Crystal, Space group, System, Theory, GGA-RPBE energy gap [eV], expt.
Ni₂ZrSn, Fm-3m, compare: mixture, RPBE, 0.00, "band gap = 0 eV (Heusler, a metal, no gap)"